{"compound": "Rb2TlAsF6", "space_group": "Fm-3m", "method": "r²SCAN+rVV10", "ρ [g/cm3]": 4.77, "cohesive energy of the solid [eV/atom]": 3.67}
{"compound": "β-scandium oxyhydroxide", "method": "r²SCAN+rVV10", "ρ [g/cm3]": 3.45, "cohesive energy of the solid [eV/atom]": 5.91, "experiment": "ScO(OH) (orthorhombic, Cmcm): density = 3020 kg/m³"}
{"compound": "hexagonal S2 Y1 Zr1", "space_group": "P6₃/mmc", "method": "r2SCAN meta-GGA", "ρ [g/cm3]": 5.23, "signed distance to the hull of all other phases (positive above) [meV per atom]": 179, "cohesive energy of the solid [eV/atom]": 5.81, "N(E_F) [per eV per atom]": 0.63}
{"compound": "orthorhombic Cl1 Ga4 P3 S1", "space_group": "Pmn2₁", "method": "r²SCAN+D4", "ρ [g/cm3]": 3.76, "signed distance to the hull of all other phases (positive above) [meV per atom]": 4}
{"compound": "trigonal In3 Mg4 N1", "space_group": "P3̄m1", "method": "r2SCAN meta-GGA", "ρ [g/cm3]": 4.76, "signed distance to the hull of all other phases (positive above) [meV per atom]": 37, "cohesive energy of the solid [eV/atom]": 2.69, "N(E_F) [per eV per atom]": 0.27}
{"compound": "PbCdS2", "space_group": "R-3m", "method": "r2SCAN meta-GGA", "ρ [g/cm3]": 6.82, "signed distance to the hull of all other phases (positive above) [meV per atom]": 56}
{"compound": "orthorhombic KBr₃ (potassium tribromide)", "space_group": "Pnma", "method": "r²SCAN+rVV10", "ρ [g/cm3]": 3.67, "signed distance to the hull of all other phases (positive above) [meV per atom]": -43, "cohesive energy of the solid [eV/atom]": 2.38}
{"compound": "BaCu2Al2", "space_group": "I4/mmm", "method": "GGA-PBEsol", "ρ [g/cm3]": 5.18, "N(E_F) [per eV per atom]": 0.59}